bare Ta(110) vs. a-SiO2 (4.1 OH/nm²), initial uptake of MoCl5 with no inhibitor, precursor at 10 Pa | transition-state theory on r2SCAN+rVV10 (no better than guessing on published processes) (remark: this method missed its lab check on sticking probabilities; first steps on ideal surfaces, not a film's selectivity; one patch of a glass that a learned potential made; the slab has a lower form; this approach missed its lab check on selectivity; uptake on SiO2 may be too low; uptake on Ta(110) may be too high) | log10 of the uptake selectivity for Ta(110) over SiO2 (ratio of rates) at 250 °C 1.0 | log10 of the uptake selectivity for Ta(110) over SiO2 (ratio of rates) at 400 °C 1.8 | log10 of the uptake selectivity for Ta(110) over SiO2 (ratio of rates) at 550 °C 2.2